- rhombohedral ScGaSeTe2 (R-3m): optPBE-vdW volume 28.1 Å³/atom
- Ga3Al4N7 (R3m): PET-MAD-S 1.6+D3(BJ) (machine-learned potential) bulk modulus 197 GPa
- hexagonal AlInCa (P-62m): r2SCAN meta-GGA volume 24.9 Å³/atom
- Ag7Sn (Fm-3m): GGA-PBEsol formation energy -0.02 eV/atom
- monoclinic Ac3K2CsTe6 (C2/m): GGA-PBEsol bulk modulus 25 GPa
- LaOs2Si2 (I4/mmm): HSE06 hybrid DFT density of states within about 0.4 eV of the Fermi level 0.363 states/eV per atom
- B2 MnNi: r2SCAN+SOC magnetic moment 2.41 μB/atom
- tetragonal Mg2SeTe (P4/mmm), sheared by +2.25% between the [100] and [001] axes: GGA-PBEsol lowest optical phonon at the zone centre (negative if imaginary) 36.21 cm⁻¹
- cubic SnIrNb (F-43m): HSE06 hybrid DFT electron effective mass 0.26 m_e
- Ru5GeSi4 (P4/mmm): r2SCAN meta-GGA resistivity from phonons at 300 K (in the basal plane) 4.992 μΩ cm, resistivity from phonons at 300 K (along c) 6.010 μΩ cm, electron-phonon coupling constant λ 0.167, electrons' mean free path at 300 K 36.00 nm
- tetragonal Ni2HfZrGe4 (P4mm): MACE-MPA-0 (machine-learned potential) shear modulus (Hill average) 70.94 GPa, Young's modulus (Hill average) 177.9 GPa, elastic constant C11 210.7 GPa, elastic constant C12 83.92 GPa, elastic constant C13 93.37 GPa, elastic constant C33 139.4 GPa
- trigonal AlBPSb (P3m1), +1% biaxial strain parallel to (0001): HSE06 hybrid DFT calculated smallest direct gap 1.676 eV